Compound; System; Functional; Distance between the B and F atoms that become bonded in the reaction [Å]; B-F Mayer bond order (bond formed by the reaction)
entrance-channel complex of the gas-phase RuHF₄ + BH₃ → RuH₂F₃ + BH₂F exchange reaction; quartet PES; ωB97X-D3(BJ); 1.39; 0.87